{"formula": "amorphous Ga2O3 (a-Ga2O3)", "case": "O atom (bonded to 3 Ga; 1.97 Å from the defect) at an O vacancy (charge +2; the missing O was bonded to 4 Ga; nearest metals Ga at 2.1 Å, Ga at 2.1 Å, Ga at 2.3 Å, Ga at 2.4 Å and Ga at 3.1 Å)", "xc": "DFT-r2SCAN", "remark": "such values missed their lab check; a learned potential made the glass", "C_Q (e²qQ/h) of ¹⁷O [MHz]": 5.48, "electric field gradient asymmetry parameter": 0.67}
{"formula": "cubic Sc2O3", "sg": "Ia-3", "case": "Zr on Sc's site next to a vacancy of O, charge -1, on the Sc site with 6 O at 2.08 to 2.16 Å, atom: O with 3 Sc at 2.07 to 2.16 Å and 1 Zr at 2.28 Å, 2.3 Å from the defect", "xc": "r²SCAN ΔSCF", "remark": "such values missed their lab check", "O 1s XPS chemical shift relative to the defect-free host [eV]": -0.33, "initial-state contribution to the O 1s core-level shift relative to the perfect crystal [eV]": -0.16, "final-state term of the O 1s CLS (referenced to the defect-free bulk) [eV]": -0.17}